Calculated properties

We ran r²SCAN+U on tetragonal V2MgO4 (space group I41/a, tetragonal) (temperature: 600) and found that its share of the heat-carrying phonons' scattering that is by four-phonon collisions at 600 K by the Boltzmann equation in r2SCAN+U is 6.7 % and its free path beyond which half of the heat is carried at 600 K by the Boltzmann equation in r2SCAN+U is 56.5 nm.
When orthorhombic Cr3LaO6 (space group Cmcm, orthorhombic) (temperature: 600) is calculated with r²SCAN+U, the share of the heat-carrying phonons' scattering that is by four-phonon collisions at 600 K by the Boltzmann equation in r2SCAN+U is 5.8 % and the free path beyond which half of the heat is carried at 600 K by the Boltzmann equation in r2SCAN+U is 14.7 nm.
We ran r²SCAN+U on Mg2Cr3VO8 (space group R-3m) (temperature: 600) and found that its share of the heat-carrying phonons' scattering that is by four-phonon collisions at 600 K by the Boltzmann equation in r2SCAN+U is 5.4 % and its free path beyond which half of the heat is carried at 600 K by the Boltzmann equation in r2SCAN+U is 56.4 nm.